We ran r²SCAN+rVV10 on Cs4NaPa3Se8 [R-3m] and found that its band center ε_4p − E_VBM of occupied Se states is -3.36 eV.